Calculated properties

## clean GaAs(110) surface, etch step *AsH + HBr(g) → Br (on 1 Ga) + *AsH-H (HBr splitting its H-Br bond; once the site has reacted with 1 HBr), 1.35 nm² cell
r²SCAN+rVV10 results
change in the cell's outward dipole (after the step, with any gaseous product gone, from the surface before the step): -0.13 e Å

## α-quartz SiO2(10-10) with 7.6 vicinal silanols per nm², etch step (*O)2SiF2 + HF(g) + HF(g) → (*O)SiF3 + *OH + HF(g) (HF breaking the Si-O back bond, with a second HF as the proton's relay; once the site has reacted with 1 HF), 1.31 nm² cell
r²SCAN+rVV10 results
change in the cell's outward dipole (after the step, with any gaseous product gone, from the surface before the step): 0.05 e Å